Ga1 In1 O4 Zn1 (space group P2/m), F(O)–N(O) pair, Ga and Zn ordered in rows, charge +1, spin 1/2, on the O site with 2 Ga and 2 Zn at a mean 2.03 Å and the O site with 3 In and 1 Zn at a mean 2.12 Å, about Cs symmetry, nucleus: Zn with 4 O at 1.94 to 2.02 Å, 2.57 Å from the atom with the most spin by r2SCAN on HSE06 geometries (remark: the isotropic part lacks core polarization) => ⁶⁷Zn Fermi contact parameter a -16.8 MHz, axial component (A∥ − A_iso)/2 of the ⁶⁷Zn hyperfine tensor 2.33 MHz
one Y atom on free-standing pristine monolayer GaS by RPBE on r2SCAN+rVV10 geometries (remark: not checked against measurements; a trap on the path costs more to leave; assumes that the spin changes freely) => permeation barrier across the sheet, referenced to the landing site 0.51 eV
SiH4(a) + Cl(a) → SiH3(a) + HCl(a) on Mo3Si(110) (Si-terminated) by r2SCAN+rVV10//rev-vdW-DF2 (remark: the same calculation in rev-vdW-DF2 missed its lab check) => reaction barrier referenced to the separately adsorbed reactants 1.44 eV
Pb2 Pt1 (space group I4/mcm), structure optimized with r2SCAN by r2SCAN+SOC => resistivity–mean free path product for transport along a, constant-λ approximation 13.7 ×10⁻¹⁶ Ω m², resistivity–mean free path product for transport along c, constant-λ approximation 20.8 ×10⁻¹⁶ Ω m², product of bulk resistivity and electron mean free path ρ0λ (constant λ, conductivity averaged over directions) 15.5 ×10⁻¹⁶ Ω m²
bare TiN(100), reaction Mo(PhEt)2 → Mo(PhEt)* + PhEt* (Mo(PhEt)2 = bis(ethylbenzene)molybdenum) at a full inhibitor layer of 3-hexyne (bound by hexyne → C6H9* + ½ H2; 2.8 per nm²), less one molecule per cell,, 1.78 nm² cell by optB88-vdW//r2SCAN+rVV10 (remark: not checked against measurements; from a constrained structure, not a true saddle; the inhibitors move aside, over an unknown barrier) => ΔE‡ (from the adsorbed state) 1.75 eV
an antiparallel bilayer of PtSe2 on GaSe in AbbA BaC stacking, sites lettered from the bottom, anions in capitals, strained to a common lattice by rev-vdW-DF2 with spin-orbit coupling (remark: not checked against measurements) => energy of the top of the valence band measured from the vacuum level on the upper side, at 0.25 of the distance from Γ to K -5.584 eV, layer-projected weight of the valence band maximum (VBM) on layer 1 from the bottom 33 %, layer-projected weight of the valence band maximum (VBM) on layer 2 from the bottom 67 %, conduction band minimum (CBM) relative to the top-side vacuum level, at 0.48 of the way from Γ to M -4.560 eV, CBM weight on layer 1 from the bottom 6 %, CBM weight on layer 2 from the bottom 94 %
gas-phase dissociation TaCl3(NMe2) → TaCl3 + NMe2 by r2SCAN-D4//ωB97X-D3(BJ) (remark: not checked against measurements; a ground state's spin is unsure) => ΔE_diss(0 K) 3.68 eV
zinc blende AlN with Yb on 25% of the cation sites, stress-free, one quasi-random Al36Yb12N48 cell by DFT-PBEsol (remark: not checked against measurements) => total energy difference with respect to the wurtzite phase 103.2 meV per formula unit